First-principles data

Compound & Space group & System & Functional & Result \\
\hline
B$_2$NP & R3m, #160 & (0001) biaxial strain, ε = +2% & GFN1-xTB (tight binding) & energy relative to the unstrained structure 10.09 meV/atom; mean in-plane normal stress in the tension-positive convention 8.899 GPa \\
Pb3Sn3STe5 & Pmmm & - & PET-OMAD-S (machine-learned potential) & formation energy from the elements -0.33 eV/atom \\